With r2SCAN+rVV10, we obtain for C21H16NOP [No. 2] an energy above hull of 197 meV/atom, a cohesive energy of 5.30 eV/atom and a density of 1.36 g/cm³.
With r²SCAN, we obtain for AsLa3O6 [No. 36] an electron density of states mass of 9.4 m_e, an effective density of conduction states at 300 K of 7.2e+20 per cm³, a distance to the next conduction band of 0.00 eV, a hole mass of 4.7 m_e, a hole density of states mass of 11 m_e and an effective density of valence states at 300 K of 8.8e+20 per cm³.
Calculations on PdAu2Bi4 [C2/m] with r2SCAN+rVV10 yield a bulk modulus of 78 GPa.
Calculations on O3PbTi [No. 148] with r²SCAN yield an electron density of states mass of 4.4 m_e, an effective density of conduction states at 300 K of 2.3e+20 per cm³, a distance to the next conduction band of 0.16 eV, a hole mass of 0.62 m_e, a hole density of states mass of 0.61 m_e and an effective density of valence states at 300 K of 1.2e+19 per cm³.